{"formula": "AuIrSc2C", "sg": "#123", "xc": "r2SCAN meta-GGA", "interband ε2 (0.5 eV)": 51, "interband ε2 (0.75 eV)": 46, "interband ε2 (1 eV)": 27, "interband ε2 (1.25 eV)": 22, "interband ε2 (1.5 eV)": 17, "interband ε2 (2 eV)": 14}
{"formula": "SnNi2Zr2", "sg": "#136", "xc": "r2SCAN meta-GGA", "states at the Fermi level [per eV per atom]": 0.54}